Compound & Symmetry & System & Method & Remark & Result \\
\hline
Si(100)-(2×1) with the dangling bond of every dimer atom saturated by one H & - & C atom (in CH3; bonded to 3 H, and to Si of the surface; one of 2 alike) of reacted InMe3 (split into CH3In (on Si) and 2 × CH3 (on Si)), areal coverage of 0.85 per square nanometer & r²SCAN on r²SCAN+rVV10 geometries & other products may be lower & Bader charge of C (ground state) -0.76 e; Bader charge of C (with the core hole, counting its charge) -1.43 e; adsorbate's gain of Bader electrons with the core hole (which overstates the charge transfer) 0.30 \\
α-cristobalite SiO2(101) with 4.9 single silanols per nm² & - & C atom (in C3H7AlO; bonded to H, O and 2 C) of the adsorbed product of the step O-AlMe(OiPr)* + H → O-Al(OiPr)* + CH4 (earlier: AlMe2(OiPr) monomer binds at O-H and loses Me as CH4), coverage 0.61 per nm² & r²SCAN on r²SCAN+rVV10 geometries & the product may have lower forms & Bader charge of C (ground state) 0.54 e; Bader charge of C (with the core hole, counting its charge) -0.56 e; adsorbate's gain of Bader electrons with the core hole (which overstates the charge transfer) 0.10 \\
hydroxylated (001) surface of monoclinic HfO$_2$ with 7.6 bridging OH groups per nm² & - & C atom (in C6H17HfN2O; bonded to 3 H and N; one of 2 alike) of the adsorbed product of the step O-Hf(NEtMe)3* + H2O → O-Hf(NEtMe)2(OH)* + HNEtMe (earlier: Hf(NEtMe)4 binds at O-H and loses NEtMe as HNEtMe), areal coverage of 0.95 per square nanometer & r²SCAN on r²SCAN+rVV10 geometries & the product may have lower forms & Bader charge of C (ground state) 0.34 e; Bader charge of C (with the core hole, counting its charge) -0.78 e; adsorbate's gain of Bader electrons with the core hole (which overstates the charge transfer) 0.14; range of the initial-state C 1s shifts over the like atoms (highest less lowest) 0.22 eV \\
CoSi (cobalt monosilicide) & P2$_1$3, #198 & C bound to the Co vacancy, carbon with 2 Co and 4 Si in its coordination shell & r2SCAN & - & Bader charge of C -1.98 e; Bader volume of C 11.4 Å³ \\
gaseous methoxo(methyl)bis(methylcyclopentadienyl)zirconium (Zr(MeCp)2Me(OMe)) & - & C atom (bonded to H, 2 C and Zr; C-C 1.41 to 1.42 Å, C-Zr 2.56 Å; one of 4 alike), isolated molecule & r²SCAN on r²SCAN+rVV10 geometries & - & Bader charge of C (ground state) -0.17 e; Bader charge of C (with the core hole, counting its charge) -1.27 e; range of the initial-state C 1s shifts over the like atoms (highest less lowest) 0.15 eV \\
gaseous bis(trimethylsilyl)tellurium (Te(SiMe3)2) & - & C atom (bonded to 3 H and Si; one of 6 alike), isolated gas-phase molecule & r²SCAN on r²SCAN+rVV10 geometries & - & Bader charge of C (ground state) -0.67 e; Bader charge of C (with the core hole, counting its charge) -1.37 e; range of the initial-state C 1s shifts over the like atoms (highest less lowest) 0.11 eV \\
clean (111) surface of copper & - & C atom (in C5H5Ru; bonded to H, 2 C and Ru; one of 5 alike) of the adsorbed product of the step RuCp2 → Ru(C5H5)* + C5H5*, areal coverage of 1.14 per square nanometer & r²SCAN on r²SCAN+rVV10 geometries & the product may have lower forms & Bader charge of C (ground state) -0.11 e; Bader charge of C (with the core hole, counting its charge) -1.22 e; adsorbate's gain of Bader electrons with the core hole (which overstates the charge transfer) 0.91; range of the initial-state C 1s shifts over the like atoms (highest less lowest) 0.05 eV \\
a-Al$_2$O$_3$ (7.2 F/nm²) & - & C atom (bonded to 3 H and O) of intact adsorbed MeOH, areal coverage of 0.90 per square nanometer & r²SCAN on r²SCAN+rVV10 geometries & one small patch, and a learned potential made the glass; the surface is metastable, as it has a lower form & Bader charge of C (ground state) 0.40 e; Bader charge of C (with the core hole, counting its charge) -0.63 e; adsorbate's gain of Bader electrons with the core hole (which overstates the charge transfer) 0.09 \\
non-crystalline InGaZnO$_4$ carrying 6.9 OH per nm² of surface & - & C atom (bonded to 3 H and C; one of 3 alike) of intact adsorbed InEt3, areal coverage of 0.86 per square nanometer & r²SCAN on r²SCAN+rVV10 geometries & one small patch, and a learned potential made the glass; the surface is metastable, as it has a lower form & Bader charge of C (ground state) -0.03 e; Bader charge of C (with the core hole, counting its charge) -1.11 e; adsorbate's gain of Bader electrons with the core hole (which overstates the charge transfer) 0.06; range of the initial-state C 1s shifts over the like atoms (highest less lowest) 0.11 eV \\
clean (110) surface of molybdenum & - & C atom (in C2H5; bonded to 2 H and C, and to 3 Mo of the surface) of reacted EtI (split into C2H5 (on Mo) and I (on Mo)), areal coverage of 0.89 per square nanometer & r²SCAN on r²SCAN+rVV10 geometries & other products may be lower & Bader charge of C (ground state) -0.50 e; Bader charge of C (with the core hole, counting its charge) -1.21 e; adsorbate's gain of Bader electrons with the core hole (which overstates the charge transfer) 0.66 \\
Ru(0001) slab with an ordered (2×2) overlayer of O adatoms in threefold hcp positions (¼ monolayer) & - & C atom (bonded to 3 H and C; one of 3 alike) of intact adsorbed tBuOH, areal coverage of 0.99 per square nanometer & r²SCAN on r²SCAN+rVV10 geometries & the hole is probably overscreened in this small cell & Bader charge of C (with the core hole, counting its charge) -1.10 e; adsorbate's gain of Bader electrons with the core hole (which overstates the charge transfer) 0.23 \\
clean RuAl(110) slab & - & C atom (bonded to 2 H and O, and to 2 Ru of the surface) of intact adsorbed HCHO, areal coverage of 1.00 per square nanometer & r²SCAN on r²SCAN+rVV10 geometries & - & Bader charge of C (ground state) 0.29 e; Bader charge of C (with the core hole, counting its charge) -0.54 e; adsorbate's gain of Bader electrons with the core hole (which overstates the charge transfer) 0.84 \\
(111) surface of iridium with 25% of its fcc hollows occupied by oxygen in a 2×2 superstructure & - & C atom (bonded to 3 H and C) of intact adsorbed BuSH, areal coverage of 0.98 per square nanometer & r²SCAN on r²SCAN+rVV10 geometries & - & Bader charge of C (ground state) 0.00 e; Bader charge of C (with the core hole, counting its charge) -1.10 e; adsorbate's gain of Bader electrons with the core hole (which overstates the charge transfer) 0.29 \\
clean (0001) surface of cobalt & - & C atom (in CH3; bonded to 3 H, and to 3 Co of the surface) of reacted AlMe2Cl (split into CH3Al (on Co), CH3 (on Co) and Cl (on Co)), areal coverage of 1.19 per square nanometer & r²SCAN on r²SCAN+rVV10 geometries & other products may be lower & Bader charge of C (ground state) -0.45 e; Bader charge of C (with the core hole, counting its charge) -1.24 e; adsorbate's gain of Bader electrons with the core hole (which overstates the charge transfer) 0.66 \\
clean (110) surface of tungsten & - & C atom (in C6H15NSi; bonded to 3 H and C; one of 3 alike) of reacted SiH3(NiPr2) (split into C6H16NSi (on W) and H (on W)), areal coverage of 0.88 per square nanometer & r²SCAN on r²SCAN+rVV10 geometries & other products may be lower & Bader charge of C (ground state) 0.02 e; range of the initial-state C 1s shifts over the like atoms (highest less lowest) 0.35 eV \\
4H-carborundum & - & O at an interstitial site next to substitutional P on the Si site, 4H, q = +1, Si site (4 × C at 1.88–1.89 Å) + C site (4 × Si at 1.88–1.90 Å) & r2SCAN & - & Bader charge of C (one atom 2.8 Å from the defect's centre, the lower in value of 2 sorts there) -2.75 e; Bader charge of C (one atom 2.8 Å from the defect's centre, the higher in value of 2 sorts there) -2.52 e; Bader charge of Si (one atom 2.9 Å from the defect's centre) 2.72 e; Bader charge of C (one atom 3.0 Å from the defect's centre) -2.70 e; Bader charge of Si (one atom 3.2 Å from the defect's centre) 2.72 e; Bader charge of C (one atom 3.5 Å from the defect's centre) -2.71 e \\
bare TiSi$_2$ (001) substrate (C54 phase) & - & C atom (in C4F3; bonded to F and C, and to Si and Ti of the surface) of reacted hexafluorobutadiene (split into C4F3 (on Si and Ti) and 3 × F (on Ti)), areal coverage of 0.64 per square nanometer & r²SCAN on r²SCAN+rVV10 geometries & the thin slab distorts; the surface is metastable, as it has a lower form; other products may be lower & Bader charge of C (ground state) -0.19 e; Bader charge of C (with the core hole, counting its charge) -0.78 e; adsorbate's gain of Bader electrons with the core hole (which overstates the charge transfer) 0.94 \\
bare CoSi2(111), ending in a Si-Co-Si trilayer & - & C atom (bonded to 3 H and C; one of 2 alike) of intact adsorbed SiH3(NEt2), coverage 0.91 per nm² & r²SCAN on r²SCAN+rVV10 geometries & at best metastable, as a reacted form is lower & Bader charge of C (ground state) 0.00 e; Bader charge of C (with the core hole, counting its charge) -1.14 e; adsorbate's gain of Bader electrons with the core hole (which overstates the charge transfer) 0.31; range of the initial-state C 1s shifts over the like atoms (highest less lowest) 0.29 eV \\
clean (111) surface of rhodium & - & C atom (in C4H4S; bonded to H and C, and to 2 Rh of the surface) of reacted thiophene (rearranged), areal coverage of 1.01 per square nanometer & r²SCAN on r²SCAN+rVV10 geometries & other products may be lower & Bader charge of C (ground state) -0.16 e; Bader charge of C (with the core hole, counting its charge) -1.00 e; adsorbate's gain of Bader electrons with the core hole (which overstates the charge transfer) 1.10 \\
clean TiN(100) slab & - & C atom (bonded to 2 H and 2 C; one of 2 alike) of intact adsorbed (benzene)(1,3-cyclohexadiene)ruthenium, areal coverage of 0.86 per square nanometer & r²SCAN on r²SCAN+rVV10 geometries & partly dissociated, with a bond stretched by over 18% & Bader charge of C (ground state) 0.07 e \\
gaseous tris(diethylamido)aluminium (Al(NEt2)3) & - & C atom (bonded to 2 H, N and C; one of 6 alike), isolated gas-phase molecule & r²SCAN on r²SCAN+rVV10 geometries & - & Bader charge of C (ground state) 0.46 e; Bader charge of C (with the core hole, counting its charge) -0.72 e; range of the initial-state C 1s shifts over the like atoms (highest less lowest) 0.10 eV \\
gaseous (bis(trimethylsilyl)amido)diethylindium (InEt2(hmds)) & - & C atom (bonded to 2 H, C and In; one of 2 alike), isolated gas-phase molecule & r²SCAN on r²SCAN+rVV10 geometries & - & Bader charge of C (ground state) -0.37 e; Bader charge of C (with the core hole, counting its charge) -1.15 e \\